Computed values

F in R-3m, #166, under an applied pressure of 4 GPa
functional: SevenNet-l3i5+D3(BJ) (machine-learned potential)
remark: without LO-TO splitting
highest optical phonon frequency at Γ: 848 cm⁻¹

Bi2 O8 S1 Sb4 in P-1, #2
functional: GGA-PBEsol
remark: without LO-TO splitting
highest optical phonon frequency at Γ: 668 cm⁻¹

TaAu5 in C2/m, -1.5% biaxial strain in the (001) plane
functional: CHGNet 0.3.0 (machine-learned potential)
remark: doubtful: it relaxed to a cell whose proportions differ from the given one's by over 8%; without LO-TO splitting
highest optical phonon frequency at Γ: 128 cm⁻¹

LaZrNi2Ge2 in P-3m1
functional: MACE-MPA-0 (machine-learned potential)
remark: without LO-TO splitting
highest optical phonon frequency at Γ: 217 cm⁻¹